Calculated properties

## Ba6IrPt (R-3), (11-20) slab, 7.6 Å film
PET-OMat-S (machine-learned potential) results
specific surface energy: 0.34 J/m^2

## Ta4Ga2C (Pbam), (100) slab, 7.2 Å film
MACE-MPA-0 (machine-learned potential) results
specific surface energy: 2.00 J/m^2

## ScHfIr2 (P4/mmm), (110) slab, 8.8 Å film
r2SCAN+SOC results
remark: doubtful: it includes the strain energy of another functional's geometry
specific surface energy: 1.96 J/m^2

## InGaNAs (Pmc21), (110) slab, 16.4 Å film
N12 results
remark: doubtful: it includes the strain energy of another functional's geometry
specific surface energy: 0.53 J/m^2

## CoNi4 (I4/m), (100) slab, 8.2 Å film
SevenNet-0 (machine-learned potential) results
specific surface energy: 2.19 J/m^2

## FeCoZn (I4mm), (100) surface, 11.4 Å film
HISS results
remark: doubtful: it includes the strain energy of another functional's geometry
specific surface energy: 1.67 J/m^2

## Ti5Si (Cmmm), (100) slab, 7.8 Å film
r2SCAN results
specific surface energy: 1.83 J/m^2

## Nb3W2Mo2 (R-3m), (10-11) surface, 7.7 Å film
r2SCAN+SOC results
remark: doubtful: it includes the strain energy of another functional's geometry
specific surface energy: 3.40 J/m^2